Calculated properties

compound, symmetry, case, functional, result
TiSiO4, Cmmm, "(010)-oriented surface, 9.5 Å thick layer", PBEsol+U, CBM depth below vacuum 6.24 eV
ordered Sn0.5Si0.5O2, I41/amd, -, PBE, unit-cell edge length a 6.560 angstrom; unit-cell edge length c 6.134 angstrom; ρ_calc 5.305 g/cm3; mean nearest-neighbour distance 1.729 angstrom; shortest interatomic contact 1.655 angstrom
In3As2Sb, I-4m2, "(100)-oriented surface, 4.4 Å thick layer", PBEsol, CBM depth below vacuum 3.79 eV
CoNiGe2, Pmn21, -, PBE, unit-cell edge length a 3.390 angstrom; b 5.334 angstrom; unit-cell edge length c 5.957 angstrom
GeBi2Se2Te2, R3m, -, rev-vdW-DF2, harmonic average of the effective mass of holes over crystal directions 0.234 m₀
HfSSe, P3m1, "nanosheet, 1L nanosheet", HSE06@PBE, ionization potential 6.18 eV
Cs2PdCl6, Fm-3m, -, PBEsol, static εr 6.0
NaNCO, R3m, "(11-20)-oriented surface, 6.9 Å thick layer", r2SCAN+rVV10, computed bandgap energy 5.14 eV
Ag, R-3m, "(0001) surface, 4.7 Å film", r2SCAN, mean nearest-neighbour distance 2.884 angstrom; vertical distance between the film's topmost and bottommost nuclei 2.354 angstrom; shortest interatomic contact 2.884 angstrom
HfTiV4H8, I-4, -, r2SCAN, ρ_calc 6.674 g/cm3; mean nearest-neighbour distance 1.816 angstrom; unit-cell edge length a 5.293 angstrom; unit-cell edge length c 7.784 angstrom; mean bond length at the Hf site for 8-fold coordination 2.027 angstrom; mean bond length at the Ti site for 8-fold coordination 1.936 angstrom
Al2CS, P3m1, "(11-20)-oriented surface, 6.9 Å thick layer", HSE06@PBE, ionization potential 5.45 eV
MoPtS3Se, Pm, "nanosheet, N = 2 layers", rVV10, computed bandgap energy 0.20 eV